[r2SCAN] B₂SbP (space group P4̄m2): volume = 14.7 Å³/atom